Computed values

| Compound | Space group | Case | Method | Remark | γ_surf [J/m²] |
|---|---|---|---|---|---|
| (101)-oriented VWSn surface | I4/mmm | 12.5 Å thick layer | HISS | doubtful: it includes the strain energy of another functional's geometry | 2.1 |
| (110)-oriented La2RhSn4 surface | Amm2 | 8.1 Å thick layer | r2SCAN+rVV10 | - | 1.2 |
| (0001)-oriented Ru4Rh surface | P-3m1 | 21.3 Å thick layer | DFT-PBEsol | - | 2.3 |
| (100)-oriented bismuth indate surface | Pna21 | 11.9 Å thick layer | DFT-PBEsol | - | 0.9 |
| (100)-oriented In2Al3P2As3 surface | C2 | 9.1 Å thick layer | DFT-PBEsol | - | 1.0 |
| (100)-oriented UFe2Si2 surface | I4/mmm | 3.9 Å thick layer | DFT (LDA) | doubtful: it includes the strain energy of another functional's geometry | 2.0 |
| (100)-oriented Pd3Ni surface | I4/mmm | 5.7 Å thick layer | DFT-PBEsol | - | 2.0 |
| (100)-oriented SrAg2GeSi surface | I4mm | 6.6 Å thick layer | DFT-HSE06 | doubtful: it includes the strain energy of another functional's geometry | 1.0 |
| (001)-oriented CsAlSe2 surface | C2/c | 16.6 Å thick layer | WC | doubtful: it includes the strain energy of another functional's geometry | 0.4 |
| (110)-oriented TaIrZn2 surface | F-43m | 6.5 Å thick layer | rVV10 | doubtful: it includes the strain energy of another functional's geometry | 1.8 |
| (110)-oriented zinc metavanadate surface | Amm2 | 5.6 Å thick layer | vdW-DF-cx | doubtful: it includes the strain energy of another functional's geometry | 0.5 |
| (010)-oriented Ga4NP2As surface | Cm | 9.3 Å thick layer | DFT-PBEsol | - | 0.7 |
| (10-10)-oriented Ni5Si surface | P-62m | 3.7 Å thick layer | DFT-HSE06 | doubtful: it includes the strain energy of another functional's geometry | 1.4 |
| (001)-oriented MnBiSe2Br surface | Pnma | 12.7 Å thick layer | DFT-HSE06 | not the ground state | 0.3 |
| Rh2PdZn3 | P4/mmm | (110) surface, 8.4 Å film | PET-MAD-S 1.6 (machine-learned potential) | - | 1.7 |
| (0001)-oriented RbMo3Se3 surface | P63/m | 11.2 Å thick layer | SevenNet-l3i5 (machine-learned potential) | - | 0.7 |